First-principles data

The reaction AsH3 → AsH2* + H* (with the H going to the surface's O) on a-HfO2 (6.7 OH/nm²) (in-plane cell area 1.19 nm², pressure of the gas 10 Pa) was studied in transition-state theory on ωB97M-V//r2SCAN+rVV10 (remark: r2SCAN+rVV10 missed its lab check on sticking probabilities; a by-product's leaving isn't counted; one patch of a glass that a learned potential made; other bonds change too; the product can fall back, so it assumes a further step that takes 1 s), where its log10 of the net rate per site in s⁻¹, ignoring competing reactions (150 °C) equals -15.1, its log10 of the net rate per site in s⁻¹, ignoring competing reactions (250 °C) equals -14.5, its log10 of the net rate per site in s⁻¹, ignoring competing reactions (350 °C) equals -14.1 and its log10 of the net rate per site in s⁻¹, ignoring competing reactions (450 °C) equals -13.7. Y2Rh3Ge (R-3m, #166) (Fuchs–Sondheimer p = 0, no grain-boundary scattering, averaged over orientations) was studied in PBEsol + a Boltzmann size-effect model (remark: not checked against measurements; its bulk resistivity comes from a calculation that missed its lab check), where its thin-film resistivity at 295 K (5 nm thick) equals 48.3 μΩ cm, its thin-film resistivity at 295 K (10 nm thick) equals 39.6 μΩ cm, its thin-film resistivity at 295 K (20 nm thick) equals 35.1 μΩ cm and its thin-film resistivity at 295 K (50 nm thick) equals 32.7 μΩ cm. Br⁻ formation from gas-phase MoCl2Br⁻ by neutral loss of MoCl2 was studied in ωB97M-V//ωB97X-D3(BJ) (remark: not checked against measurements), where its dissociation energy at 0 K equals 2.61 eV. Within PBE0-D3(BJ)/SMD//B3LYP-D4, the aqueous cleavage of the Si-Si bond of Si(OH)2F-SiH3 (a cluster model of silicon) by HF2⁻ (3 further explicit waters, etchant at 1 mol/L, associative path) (remark: this method missed its lab check; the change with temperature is unreliable) is found to have a log10 of the Eyring rate per bond in s⁻¹ (80 °C, 1 mol/L of etchant) of 1.5.